Within LDA + Kubo-Greenwood on PBEsol geometries, randomly distributed substitutional Mg on Al sites in nickel monoaluminide (Pm3̄m) (concentration 24% on the aluminum sublattice, 11.8 per 100 sites overall, frozen ions, orientationally averaged) is found to have a residual resistivity of 5.9 μΩ cm and a residual resistivity per defect concentration of 0.50 μΩ cm per % of sites. Within LAK on r2SCAN geometries, a Ga atom (bonded to 5 O at 1.86 to 2.09 Å) in amorphous gallium-zinc oxide (2:1 Ga:Zn) (pristine, quenched model 3) (remark: such values missed their lab check; a learned potential made the glass) is found to have a quadrupole coupling C_Q of ⁷¹Ga of -11.0 MHz.